DFT results

When Ni3BiAg2O8 (space group P4_332) is calculated with r²SCAN+U, the average volume per atom is 12 Å^3/atom.
When In2CoZr3Sc3 (space group P-62m) is calculated with DFT (PBEsol), the average volume per atom is 21 Å^3/atom.
When CsKIn2Sb8 (space group Pmn21) is calculated with r²SCAN+rVV10, the average volume per atom is 36 Å^3/atom.
We ran r²SCAN+rVV10 on Zr2Co2SnTe (space group Pmc21) and found that its average volume per atom is 18 Å^3/atom.
We ran r²SCAN+rVV10 on FeWSi (space group F-43m) and found that its average volume per atom is 14 Å^3/atom.
When Sc11ZrO16 (space group I4/mmm) is calculated with DFT (r2SCAN), the average volume per atom is 12 Å^3/atom.
When Be2LiNOF6 (space group P3_121) is calculated with r²SCAN+D3, the average volume per atom is 12 Å^3/atom.
When Ga2SbAs (space group Pmn2_1) is calculated with r²SCAN+rVV10, the average volume per atom is 25 Å^3/atom.
We ran DFT (PBEsol) on CaSc3V2Mo2C8 (space group P3m1) and found that its average volume per atom is 11 Å^3/atom.
We ran r²SCAN+rVV10 on Zr2TiS3Cl3 (space group P-1) and found that its average volume per atom is 22 Å^3/atom.
We ran DFT (r2SCAN) on Cr3Co2SiN (space group Fd-3m) and found that its average volume per atom is 11 Å^3/atom.
We ran DFT (r2SCAN) on Mo2FeAl4B2 (space group Pmmn) and found that its average volume per atom is 12 Å^3/atom.
We ran DFT (r2SCAN) on Mn4Ni2Al3 (space group I4/mmm) and found that its average volume per atom is 13 Å^3/atom.
We ran DFT (r2SCAN) on Al8Zn9Na2 (space group R-3m) and found that its average volume per atom is 17 Å^3/atom.
When Ta2Bi4SrO11Te (space group Pmc2_1) is calculated with revTPSS, the average volume per atom is 15 Å^3/atom.
We ran DFT (r2SCAN) on InAu3O6 (space group C2/m) and found that its average volume per atom is 14 Å^3/atom.